First-principles data

the study of adsorption in BEEF-vdW (on RPBE's structures) run on (11-20)-oriented Ga4LiNi3 surface (space group R-3m) finished: standard deviation of the hydrogen adsorption energy over the BEEF-vdW ensemble = 0.07 eV, BEEF-vdW ensemble standard deviation of the CO adsorption energy = 0.11 eV, σ_BEEF-vdW(ΔE_ads(H) − ΔE_ads(CO)) = 0.06 eV
r²SCAN+rVV10 run on Cd8Hg7S8Se8W (space group P1) finished: theoretical density = 6.51 g/cm3, ΔE vs. competing phases = 170 meV atom⁻¹, atomisation energy per atom = 2.60 eV atom⁻¹, DOS at the Fermi level = 0.10 per eV per atom
DFT (r2SCAN) run on Zr2Al4C5 (space group R-3m), (01-15) surface finished: workfunction = 4.15 eV
G₀W₀@r²SCAN, with the vacuum from r²SCAN run on (110)-oriented thortveitite-type calcium pyroarsenate surface finished: EA (G0W0, most stable surface) = 1.60 eV, G0W0 ionization potential of the most stable surface = 8.58 eV
DFT (r2SCAN) run on (10-12)-oriented Cu9DyMg2 surface (space group P63/mmc) finished: surface energy = 1.53 J/m²
r²SCAN+rVV10 run on InS3Sc (space group P-1) finished: interlayer slip barrier per unit area = 2.23 meV Å⁻², interlayer slip barrier (harder-to-shear interface if there are two) = 2.23 meV Å⁻²
a learned potential run on Nb3Se2 (space group I4/mmm) finished: energy difference E(lowest other structure found) − E(crystal) with both relaxed by an ML potential instead of DFT = 23 meV atom⁻¹
DFT (r2SCAN) run on Ni4SiTb (space group Cmmm) finished: volume per atom = 13.3 Å³/atom